{"compound": "TaMoSe3Cl", "space_group": "P3m1", "method": "r²SCAN+D4", "electron DOS mass [m_0]": 2.25, "minimum energy separation to the next conduction band for states near the CBM [eV]": 1.06, "electron effective mass in the lightest direction [m_0]": 0.56, "CB to CB+1 separation ΔE at the CBM k-point [eV]": 1.10, "DOS effective mass md* for holes [m_0]": 2.45, "minimum energy spacing between the highest and second-highest valence bands near the band edge [eV]": 0.89}
{"compound": "AgCu2S2", "space_group": "P-421m", "system": "wavelength: 633, thickness: 200", "method": "PBEsol, from the optical spectrum", "plasma frequency of the conduction electrons [eV]": 2.02}
{"compound": "Cs2Se3", "space_group": "Cmc21, #36", "method": "r²SCAN with spin-orbit coupling", "fraction of the CBM spin texture along a single axis (r2SCAN) [%]": 96, "CB-edge spin splitting Δc from r2SCAN [meV]": 2, "r²SCAN spin-splitting energy ΔE at the VBM [meV]": 14, "αR (CBM, r2SCAN) [eV Å]": 0.05, "valley splitting at the valence band maximum (r2SCAN) [meV]": 14}
{"compound": "Cs2Ag2ZrTe4", "space_group": "C222", "method": "DFT (r2SCAN)", "total magnetic moment per atom [Bohr magnetons per atom]": 0.00}
{"compound": "lenaite (AgFeS2)", "method": "r²SCAN+rVV10, averaged at 300 K", "⟨mh*⟩ [m_0]": 1.01}
{"compound": "LiGaH4", "space_group": "I-4, #82", "method": "DFT (r2SCAN)", "V/N [Å³ per atom]": 14.1}
{"compound": "AgAuF4", "space_group": "P4/mbm, #127", "method": "DD-r²SCANH with spin-orbit coupling", "lowest direct band-to-band transition energy minus band gap in DD-r2SCANH [eV]": 0.14}
{"compound": "Pb2TiO4", "space_group": "Imm2, #44", "method": "r²SCAN+rVV10", "formation enthalpy [eV/atom]": -2.18}
{"compound": "Nb7B4C4", "space_group": "Immm, #71", "method": "r²SCAN+rVV10", "total magnetic moment per atom [Bohr magnetons per atom]": 0.00}
{"compound": "MoPt", "space_group": "P4/mmm, #123", "method": "DFT (r2SCAN)", "formation enthalpy [eV/atom]": -0.28}
{"compound": "InBF4", "space_group": "P213", "method": "GW (G0W0 from r²SCAN)", "calculated band-gap energy [eV]": 7.98}
{"compound": "LiYCl4", "space_group": "P2/c, #13", "method": "r²SCAN+rVV10", "V/N [Å³ per atom]": 21.6}